First-principles data

compound  symmetry  functional  remark  alloy formation enthalpy from the Immm parent compounds Ta₃B₄ and Ta₃Ga₄ [meV/atom]
Ta3Ga3B  Imm2  r2SCAN  doubtful: the cell and its end members may not have kept one structure  161.7
Ta3GaB3  Imm2  r2SCAN  doubtful: the cell and its end members may not have kept one structure  168.9